Simulation summary

DFT-LDA predicts that CsF in #216 has a calculated smallest direct gap of 5.247 eV.
PET-MAD-S 1.6 (machine-learned potential) gives Pb$_3$Sn$_2$ZnS$_6$ in #99 a volume of 25.1 Å³ per atom.
HSE06 hybrid DFT predicts that a freestanding sheet of Zn$_2$SSe has a calculated smallest direct gap of 2.701 eV.
DFT (PBE) predicts that HAlSe2 in Pnma has a formation energy of -0.56 eV per atom.